First-principles data

* Ir₅InGa₄ (P4/mmm): DFT-LDA (remark: doubtful: it includes the strain energy of another functional's geometry) E_f -0.3 eV per atom
* Ag₃GeTe₄ (Pmn2₁): DFT (PBEsol) E_f 0.0 eV per atom
* L12 CrNi3 (Pm-3m): DFT (PBEsol) C44 159.6 GPa, largest local spin magnetic moment μ_spin 2.019 μB, VRH Poisson's ratio 0.280, polycrystalline longitudinal sound velocity 6.591 km/s, transverse acoustic velocity vT in polycrystalline form 3.644 km/s, Debye temperature ΘD from the average sound velocity 548.9 K
* chalcopyrite CdGeP2 (I-42d), Pt substituting for Cd, 1 in 10: HISS theoretical max. energy gap near EF 1.254 eV, theoretical occupied-unoccupied gap 1.254 eV; vs observed: undoped CdGeP2 (I-42d): band gap = 1.8 eV
* Hf₄Se (100) (I-42d), 4.1 Å film: MACE-MPA-0 (machine-learned potential) surface energy σ 1.5 J/m2
* SrFe2NAs (Cmcm), P substituting for As, 1 in 6: r²SCAN+rVV10 (remark: doubtful: it includes the strain energy of another functional's geometry) substitutional energy -4.2 eV
* Mo₃Cu (Pm-3n): HSE06 hybrid DFT theoretical electronic band gap 0.0 eV
* K₂YO₆I (110) (Fm-3m), 8.7 Å film: r2SCAN meta-GGA theoretical Eg (direct) 1.965 eV
* TiNi₂CuAl₂ (010) (Amm2), 4.2 Å film: HSE06 hybrid DFT average DOS within approximately ±0.2 eV of the Fermi level 0.552 states/eV per atom
* Ca₂AgAl₇ (P4mm), neutral Al vacancy defect (VAl) (site 3 of 5), 40-atom cell, from the pure elements: HSE06 hybrid DFT (remark: doubtful: it includes the strain energy of another functional's geometry) E_form 1.1 eV
* Ti₄Rh₃ (R-3): r²SCAN+D3(BJ)-ATM average DOS within approximately ±0.4 eV of the Fermi level 1.005 states/eV per atom
* Cu₄MoSO₁₀ (Cm): PET-OMat-S (machine-learned potential) average volume per atom 13 A^3/atom
* 1T-NbS₂, Sb substitutional on S (SbS), 1 in 18: rVV10 substitutional energy 2.0 eV
* Nb₂WS₄Se₂ (Cm), two-dimensional (2D) nanosheet, 2 layers: r2SCAN meta-GGA (remark: doubtful) work function φ 6.1 eV
* ScRhPtIn, (100) slab, about 11 Å thick: BEEF-vdW work function φ 4.1 eV
* Ca₃HfZr₂N₆ (C2/m): DFT (PBEsol) E_f -1.7 eV per atom
* TaWS2Se2 (Cm), sheet, 1 layer: rVV10 (remark: doubtful) work function φ 5.9 eV
* La₂GeBr₂ (P-3m1), neutral Br-on-La antisite (BrLa), 35-atom cell: GW (G0W0@r²SCAN) theoretical max. energy gap near EF 0.628 eV, theoretical occupied-unoccupied gap 0.628 eV
* Ba₃CaMg₂ (P4/mmm), neutral Ba vacancy defect (VBa) (8-fold site), 24-atom cell: DFT (PBEsol) average DOS within approximately ±0.4 eV of the Fermi level 1.226 states/eV per atom
* RuPtNi₂Al₄ (P4/mmm), neutral Pt-on-Al antisite (PtAl), 32-atom cell, from the pure elements: PET-OMat-S (machine-learned potential) E_form 0.9 eV
* BaCu₃O₄ (Cmmm): r²SCAN+rVV10 largest local spin magnetic moment μ_spin 0.568 μB
* Sc₂SeS (R3m), neutral interstitial C atom (Cᵢ), 52-atom cell: r2SCAN meta-GGA (remark: doubtful: the average over energy may be far from the value at the Fermi level itself, and can even change the other way) average DOS within approximately ±0.4 eV of the Fermi level 0.314 states/eV per atom
* BaCaLa2Rh (P4/mmm): r2SCAN meta-GGA a-axis lattice constant 5.636 Å, lattice parameter c 6.079 Å
* cubic YSn₃ (111), 5.4 Å film: CHGNet 0.3.0 (machine-learned potential) surface energy σ 0.3 J/m2
* ScHf₂NbO₈ (I-4), neutral O vacancy defect (VO) (3-fold site), 24-atom cell, from the pure elements: r2SCAN meta-GGA (remark: doubtful) E_form 5.9 eV
* FeCo₂Pt (P4mm): PET-OMat-S (machine-learned potential) E_f -0.1 eV per atom
* V8CrW3 (C2/m): HSE06 hybrid DFT average volume per atom 14 A^3/atom
* TiPd₄ (I4/m): r²SCAN+SOC average DOS within approximately ±0.2 eV of the Fermi level 0.936 states/eV per atom
* ScFe₄Si₂ (001) (P4₂/mnm), 3.7 Å film: HSE06 hybrid DFT (remark: doubtful) work function φ 4.7 eV
* ScMnGe (P4/nmm), (001) surface, 13.4 Å film: PBEsol+DMFT maximum long-time d-shell magnetic moment in the paramagnetic phase 2.267 μB, largest instantaneous d-electron local moment 2.807 μB
* InGa2Al5P8 (Pm), neutral P vacancy (site 6 of 8), 32-atom cell, from the pure elements: DFT-LDA (remark: doubtful: it includes the strain energy of another functional's geometry) E_form 4.3 eV
* TaSi₂C₃ (110) (Cmc2₁), 14.7 Å film: DFT (PBEsol) average DOS within approximately ±0.2 eV of the Fermi level 0.327 states/eV per atom